Computed values

r2SCAN+rVV10 run on OH-terminated m-HfO₂(1̄11) (terminal OH: 2.3 nm⁻², bridging OH: 2.3 nm⁻²), Co atom (in C2CoNO3; bonded to N and 2 C, and to O of the surface) of the adsorbed product of the step Co(CO)3(NO) → Co(CO)2(NO)* + CO, coverage 0.76 per nm² (remark: the product may have lower forms) finished: bond distance R(Co–N) = 1.64 angstrom, smallest bonded Co–C distance = 1.77 angstrom, longest Co–C bond = 1.78 angstrom, adsorbate–substrate bond distance d(Co–O) = 1.99 angstrom, vertical offset Δz from the highest non-H atom of the pre-adsorption surface = 0.8 angstrom